Simulation summary

r2SCAN molecular dynamics gives one impact of a neutral 5 eV H atom on amorphous Al2O3 bearing F, in a rearranged configuration (incident at 90° to the surface plane, undeflected path 1.32 Å from F and 1.45 Å from Al, respectively 0.7 Å above and 0.5 Å below the highest host atom, depth positive below that atom, target temperature 0 K) (remark: one trajectory, not a mean; a learned potential made the glass) a gain in potential energy (at 13.6 fs) of 2.31 eV, a gain in potential energy (at 14.8 fs) of 2.61 eV, a gain in potential energy (at 19.1 fs) of 0.91 eV, a gain in potential energy (at 23.7 fs) of 0.88 eV, a gain in potential energy (at 32.5 fs) of 0.97 eV and a gain in potential energy (at 37.2 fs) of 0.60 eV.

r2SCAN gives AlP (F-43m) with 6.25% of the Al atoms replaced by Cd (1.5×10²¹ cm⁻³) (without spin-orbit coupling, periodic arrangement of neutral dopant atoms, undoped bulk r2SCAN cell dimensions) (remark: not checked against measurements) a Fermi level below the valence band edge of 0.157 eV and a Fermi level below the conduction band edge of 1.984 eV.

r2SCAN+rVV10 gives an unsupported (101) nanosheet comprising 8 cationic layers of orthorhombic Pca21-ZrO2 (polar c axis, coverage of 2 H2O per 37 Å² on each face) (remark: not checked against measurements; the bare film is only metastable; it may have no barrier to the lower form; sensitive to the arrangement of H; only metastable) a change in ionisation energy from the bare film (from the bulk band edge, mean of both faces) of -0.84 eV.

r2SCAN+rVV10 gives the reaction AsH3(g) + CH3* → AsH2* + CH4(g) (exchange with a surface group; the molecule's H atom bonds to the surface group's C atom, and the rest of the molecule stays on the surface) at a surface Ga atom on GaP(110), otherwise clean (with H bonded to a neighboring P, cell area 1.25 nm²) a zero-point correction to the activation barrier (from the adsorbed state) of -0.07 eV, a zero-point correction to the transition-state energy (relative to the separated reactants) of -0.01 eV, a zero-point correction to the adsorption energy before reaction of 0.06 eV and a zero-point correction to the reaction energy (from the separated reactants to the separated products) of 0.07 eV.